the process HF + Si(OH)₂(OSiH₃)(CH₂NH₂) → SiF(OH)₂(CH₂NH₂) + SiH₃(OH) in the aqueous phase (undissociated molecules at 1 mol/L in pure water, no explicit solvent) was studied in DLPNO-CCSD(T)/CBS//B3LYP-D4 plus ωB97M-V/SMD solvation (remark: checked against only a few measurements; the continuum hydrates HF too weakly), where its reaction free energy at 25 °C equals -38.1 kJ mol⁻¹.

Within harmonic transition-state theory on RPBE//rev-vdW-DF2, the reaction Ru(acac)3* → Ru(CH3C(O)CHC(CH2)O)(acac)2* + H* on Ru(10-15) (acac: acetylacetonate) is found to have a log₁₀ of the forward rate constant k_f (s⁻¹) at 200 °C of 6.0, a log₁₀ of the forward rate constant k_f (s⁻¹) at 300 °C of 7.1, a log₁₀ of the forward rate constant k_f (s⁻¹) at 400 °C of 7.9, a log10 of the reverse rate constant in s⁻¹ at 300 °C, per site at unit coverages of 4.5 and a log10 of the reaction probability per incident gas molecule at 300 °C of -2.3.

the gas-phase dissociative electron attachment e⁻ + GaMe2(NSi2H6) → GaMe(NSi2H6) + CH3⁻ was studied in B2GP-PLYP-D3(BJ)//ωB97X-D3(BJ) (remark: not checked against measurements), where its thermodynamic threshold (T = 0 K) equals 3.25 eV.

Within scalar-relativistic Hartree-Fock, an isolated system of one neutral phosphorus atom and one neutral indium atom (lowest electronic state found, relative to the separate atoms) (remark: not checked against measurements) is found to have an interaction energy ΔE_int at 1.2 Å of 50.13 eV, an interaction energy ΔE_int at 1.3 Å of 34.11 eV, an interaction energy ΔE_int at 1.4 Å of 23.38 eV, an interaction energy ΔE_int at 1.5 Å of 15.99 eV, an interaction energy ΔE_int at 1.6 Å of 10.87 eV and an interaction energy ΔE_int at 1.8 Å of 4.762 eV.